non-crystalline Ga-Zn oxide of metal composition Ga:Zn = 1:2, O atom (bonded to 1 Ga and 2 Zn; to 1 Ga and 3 Zn without the defect; 3.24 Å from the defect) at interstitial H (charge -1; as a hydroxyl; nearest metals Ga at 2.5 Å, Zn at 2.6 Å, Zn at 2.7 Å, Zn at 2.8 Å and Ga at 2.8 Å) / LAK on r2SCAN geometries (remark: such values missed their lab check; a learned potential made the glass; metals trap two of the electrons, and in HSE06 such forms are almost never as stable as charge +1; the sign means little, as η is near 1) / nuclear quadrupole coupling constant C_Q of ¹⁷O: -4.63 MHz